When a F<sub>O</sub>-Ca<sub>Zr</sub> pair in m-ZrO<sub>2</sub> (O site (3 × Zr, 2.05–2.16 Å), q = -1) is calculated with DFT-r2SCAN (remark: such values missed their lab check, which had only other elements), the initial-state Zr 3d core-level shift ΔE<sub>B</sub> with respect to the perfect crystal for the atom at 2.8 Å from the defect centre is 0.00 eV, the initial-state Zr 3d core-level shift ΔE<sub>B</sub> with respect to the perfect crystal for the atom at 3.1 Å from the defect centre is 0.07 eV, the initial-state Zr 3d core-level shift ΔE<sub>B</sub> with respect to the perfect crystal for the atom at 3.5 Å from the defect centre is -0.37 eV and the initial-state Zr 3d core-level shift ΔE<sub>B</sub> with respect to the perfect crystal for the atom at 4.1 Å from the defect centre is -0.38 eV.